With r2SCAN meta-GGA, we obtain for an O atom (bonded to 2 In, 1 Ga and 1 Zn; 3.57 Å from the defect) at an O vacancy (charge +2; the missing O was bonded to 2 In and 1 Zn; nearest metals Zn at 2.0 Å, In at 2.5 Å, In at 2.6 Å, Zn at 2.8 Å and Zn at 3.0 Å) in amorphous InGaZnO4 (cooled at 270 K/ps) (remark: not checked against measurements; a learned potential made the glass; includes a lasting rearrangement of the glass; without the cell's charged background, about 0.2 eV higher per unit of positive charge; with the core hole its sign may differ) an O 1s binding energy shift in the initial-state approximation, relative to the O mean in the pristine film of 0.44 eV and an O 1s binding energy shift without final-state effects, relative to the same atom in the absence of the defect of 0.09 eV.

Calculations on the transition-state structure for B diffusing into CoSi(100) (Co/Si termination) (B areal density 1.3 nm⁻², path endpoints: lowest-energy sites on the surface and up to 2.15 Å below it) with rev-vdW-DF2 yield a vibrational wavenumber of B in the frozen host (lower of two modes normal to the path) of 594 cm⁻¹ and a wavenumber ν̃ of the higher of two localised B modes across the path in a static lattice of 798 cm⁻¹.

Calculations on coherently strained W on Zr(0001) with RPBE (remark: the same calculation in r2SCAN+rVV10 missed its lab check on wetting; the slab's magnetism may be an artefact) yield a per-atom energy of deposited monolayer 1 relative to the unstrained bulk metal (negative if the film wets the substrate) of 1.65 eV, a layer 2 addition energy per atom, relative to the equilibrium bulk metal of 0.19 eV, a layer 3 addition energy per atom, relative to the equilibrium bulk metal of 1.02 eV, a difference in surface energy between the 1 ML-covered and clean substrate, film atoms referenced to the bulk metal of 2.87 J/m2, an energy released per atom on forming the first monolayer from free gas-phase atoms (positive if exothermic) of 6.01 eV and an energy per film atom to move the first monolayer from on top of the substrate to just below its top layer of -0.94 eV.

Calculations on the gas-phase ion-pair formation e⁻ + TiMeF3 → TiF3⁻ + CH3⁺ + e⁻ with ωB97M-V//ωB97X-D3(BJ) (remark: not checked against measurements) yield a 0 K thermochemical threshold energy of 11.05 eV.

With r²SCAN+rVV10, we obtain for the reaction O-H* + RuCp2 → O-Ru(C5H5)* + CpH (RuCp2 = bis(cyclopentadienyl)ruthenium) at a full inhibitor layer of bis(dimethylamino)dimethylsilane (bound by SiMe2(NMe2)2 + H* → SiC4H12N* + C2H7N; 2.1 per nm²) on amorphous SiO₂ with 4.1 OH/nm² (cell footprint 1.45 nm²) (remark: not checked against measurements; one patch of a glass that a learned potential made; the slab has a lower form) a final-state energy with products adsorbed, relative to reactants at infinite separation of 1.06 eV.

With transition-state theory on rev-vdW-DF2//r²SCAN+rVV10, we obtain for bis(ethylcyclopentadienyl)ruthenium adsorbed on a full inhibitor layer of acetylacetone (enol) (bound by Hacac + OH* → C5H7O2* + H2O; 2.8 per nm²) on wurtzite CoO(0001) with 5.7 bridging OH per nm² (a model of cobalt's native oxide) (1.40 nm² cell, gas at 10 Pa) (remark: not checked against measurements; this method nearly closes the oxide's gap; with estimated vibrations) a log10(equilibrium coverage) of the molecularly adsorbed species at 250 °C, as a fraction of sites and with reactions neglected of -8.6.

With r2SCAN meta-GGA, we obtain for substitutional Be on the Hf site in monoclinic hafnium dioxide (P2₁/c) (q = -2, off-site relaxation to a geometry resembling Be_i + neighboring vacancy) an off-center displacement of Be of 1.01 Å.

With transition-state theory on optB88-vdW//r²SCAN+rVV10, we obtain for the reaction SiMe3(NMe2) → SiMe3* + NMe2* (SiMe3(NMe2) = (dimethylamino)trimethylsilane) on Mo(110) surface covered by half a monolayer of oxygen on triply coordinated sites in a (2×1) pattern (A = 1.12 nm², P = 10 Pa) (remark: r2SCAN+rVV10 missed its lab check on sticking probabilities; the product can fall back, so it assumes a further step that takes 1 s) a base-10 logarithm of the per-site net rate in s⁻¹ at 150 °C, assuming no competing reactions of -0.5, a base-10 logarithm of the per-site net rate in s⁻¹ at 250 °C, assuming no competing reactions of -1.1, a base-10 logarithm of the per-site net rate in s⁻¹ at 350 °C, assuming no competing reactions of -2.9 and a base-10 logarithm of the per-site net rate in s⁻¹ at 450 °C, assuming no competing reactions of -4.6.